{"compound": "bare Ru(0001) slab", "system": "C atom (bonded to H, 2 C and Ni; one of 4 alike) of intact adsorbed NiCp2, surface coverage 0.99 nm⁻²", "method": "RPBE ΔSCF on r²SCAN+rVV10 geometries", "remark": "not checked against measurements; partly dissociated, with a bond stretched by over 18%", "shift in C 1s core ionisation energy (binding energy plus adsorbate-free surface work function) relative to carbon attached to 4 H in CH₄ gas [eV]": -1.75}
{"compound": "dissociation of adsorbed HCOOH into adsorbed HCOO and H on Ir(111) with 1.9 preadsorbed Cp ligands per nm²", "system": "in-plane cell area 1.61 nm²", "method": "r²SCAN+rVV10//rev-vdW-DF2", "remark": "the same calculation in rev-vdW-DF2 missed its lab check on clean surfaces' barriers; the layer has a lower arrangement that the search missed", "activation energy (Ea) relative to the adsorbed reactant state [eV]": 0.18, "reverse reaction barrier with respect to separately adsorbed products [eV]": 1.10}
{"compound": "amorphous Ga-Zn-O with Ga:Zn = 2:1", "system": "Zn atom (bonded to 4 O at 1.93 to 2.09 Å), pristine structure from quench run 5", "method": "r²SCAN with semicore states", "remark": "such values missed their lab check; a learned potential made the glass", "⁶⁷Zn quadrupole coupling C_Q (eQV_zz/h) [MHz]": 25.2}
{"compound": "monoclinic HfO2", "space_group": "P21/c", "system": "In on Hf's site next to Sn on Hf's site, charge 0, spin 1/2, about C1 symmetry, nucleus: Hf with 7 O at 2.04 to 2.22 Å, 2.22 Å from the atom with the most spin", "method": "r²SCAN on HSE06 geometries", "remark": "a lower, rearranged state exists; the isotropic part lacks core polarization", "isotropic hyperfine coupling constant of ¹⁷⁷Hf [MHz]": -14.7, "¹⁷⁷Hf dipolar HFC A_dip (A∥ = A_iso + 2A_dip) [MHz]": -0.62}
{"compound": "attack by two HF(aq) on the SiN_x model cluster Si(NH₂)F₂-NHSiH₃ with rupture of the Si–N bond", "system": "associative mechanism, 3 additional explicit waters, preformed etchant complex at 1 mol/L", "method": "PBE0-D3(BJ)/SMD//B3LYP-D4", "remark": "this method missed its lab check", "ΔGPC relative to isolated reactants (T = 25 °C) [kJ/mol]": -107.8}
{"compound": "α-cristobalite SiO2(101) with 4.9 single silanols per nm²", "system": "band of the Si-O stretch of O bonded to Hf and Si (mixed with the C-C stretch of CH3 bonded to C; one mode per cell) at the reacting site after the step O-H* + Hf(NEt2)4 → O-Hf(NEt2)3* + HNEt2, 1.6 nm² cell", "method": "PBEsol", "remark": "such values missed their lab check in r2SCAN+rVV10; the product may have lower forms", "wave number (harmonic) [cm⁻¹]": 1034}
{"compound": "otherwise H-passivated (110) surface of Si", "system": "band of the Si-H stretch of SiH bonded to three Si (the higher in wavenumber of 2 such; one mode per cell) at the reacting site after the step H2O(g) → OH* + H* (at two bonded surface atoms (bare Si and bare Si)), in-plane cell area of 1.3 nm²", "method": "PBEsol", "remark": "the product may have lower forms", "mean bond distance of the stretching bonds [angstrom]": 1.509}
{"compound": "reaction Ti(N(CH3)2)3(Cp)* → Ti(N(CH3)2)2(Cp)* + N(CH3)2* on N/Ti-terminated TiN(100)", "method": "rev-vdW-DF2", "zero-point energy contribution to the forward activation barrier [eV]": -0.01}